Simulation summary

LaCuSbO (P4/nmm, No. 129) was studied in DFT (LDA), where its N(E) within ~0.2 eV of E_F equals 0.325 states/eV per atom.

Within DFT-PBE, Cr₃AlB₄ (Pmmm, No. 47) (under uniaxial strain of +3% in the [010] direction) is found to have a N(E) within ~0.2 eV of E_F of 0.488 states/eV per atom.

Within optB86b-vdW, HfZr₄CN₄ (R3m, No. 160) (+3% biaxial strain in (0001), no Poisson relaxation) is found to have a N(E) within ~0.2 eV of E_F of 0.326 states/eV per atom.

Within DFT-PBE, Ti2Nb5 (C2/m) (-1% biaxial strain in the (001) plane) is found to have a N(E) within ~0.2 eV of E_F of 1.555 states/eV per atom, an E_strain of 2.148 meV atom⁻¹ and an average in-plane stress (tensile positive) of -1.993 GPa.

TiPtSi₄ (Amm2, No. 38) was studied in DFT (LDA), where its N(E) within ~0.2 eV of E_F equals 0.512 states/eV per atom.

Within r2SCAN+D3(BJ), SrIn₂Ag (P4/mmm, No. 123) is found to have a N(E) within ~0.2 eV of E_F of 0.335 states/eV per atom and a ⟨v_F⟩ of 7.529 10⁵ m/s.

Within DFT-r2SCAN, NaTl-type LiAl is found to have a N(E) within ~0.2 eV of E_F of 0.138 states/eV per atom.

La₃Ag₃Si₂Ge (P-6, No. 174) ((0001) plane strained biaxially by +0.5%) was studied in DFT-r2SCAN (remark: doubtful), where its N(E) within ~0.2 eV of E_F equals 0.108 states/eV per atom.